Calculated properties

ordered Sn<sub>0.125</sub>Si<sub>0.875</sub> (R3m), at the lattice parameters of GeSi<sub>7</sub> by DFT (LDA) -> D(E) averaged from about 0.2 eV below to about 0.2 eV above E<sub>F</sub> 0.098 states/eV per atom
Ag3Al (I4/mmm), on the lattice of Hg3Al by revTPSS -> D(E) averaged from about 0.2 eV below to about 0.2 eV above E<sub>F</sub> 0.299 states/eV per atom, average electron speed at the Fermi level 8.898 10⁵ m/s
HfTi3Si4 (Pm), +2% biaxial strain in the (001) plane, other dimensions held by optB86b-vdW -> D(E) averaged from about 0.2 eV below to about 0.2 eV above E<sub>F</sub> 0.316 states/eV per atom
Zr3ScN (Cmcm) by optB88-vdW -> D(E) averaged from about 0.2 eV below to about 0.2 eV above E<sub>F</sub> 0.661 states/eV per atom
Cu-Al compound CuAl<sub>3</sub> (Cmmm) by DFT-PBEsol -> D(E) averaged from about 0.2 eV below to about 0.2 eV above E<sub>F</sub> 0.344 states/eV per atom
HfPtS<sub>2</sub>Te<sub>2</sub> (Pm) by DFT (LDA) -> D(E) averaged from about 0.2 eV below to about 0.2 eV above E<sub>F</sub> 0.198 states/eV per atom
CsCl-type cobalt monosilicide by DFT-PBE -> D(E) averaged from about 0.2 eV below to about 0.2 eV above E<sub>F</sub> 0.854 states/eV per atom, spin polarization ratio near the Fermi energy -56.96 %, highest spin magnetic moment among all atomic sites 0.534 μB
ordered Hf<sub>0.8</sub>Zr<sub>0.2</sub>C (I4/mmm) by LDA (VWN) -> D(E) averaged from about 0.2 eV below to about 0.2 eV above E<sub>F</sub> 0.140 states/eV per atom
ThFe2 (Fd-3m) by LDA (VWN) -> D(E) averaged from about 0.2 eV below to about 0.2 eV above E<sub>F</sub> 1.317 states/eV per atom, spin polarization ratio near the Fermi energy -59.92 %, highest spin magnetic moment among all atomic sites 1.828 μB
Pt-Ga compound Pt<sub>2</sub>Ga<sub>3</sub> (P-3m1) by PW91 -> D(E) averaged from about 0.2 eV below to about 0.2 eV above E<sub>F</sub> 0.231 states/eV per atom
MnFePtNi (Pmmm), +3% biaxial strain in the (010) plane by SCAN (remark: not the ground state) -> D(E) averaged from about 0.2 eV below to about 0.2 eV above E<sub>F</sub> 0.801 states/eV per atom, average electron speed at the Fermi level 3.767 10⁵ m/s, spin polarization ratio near the Fermi energy -49.86 %, highest spin magnetic moment among all atomic sites 3.642 μB
GaVC2 (P3m1), +2.4% biaxial strain in the (0001) plane by DFT-PBEsol -> D(E) averaged from about 0.2 eV below to about 0.2 eV above E<sub>F</sub> 0.299 states/eV per atom, ΔE vs. the undeformed cell 14.42 meV per atom, avg. in-plane stress (+ = tension) 8.358 GPa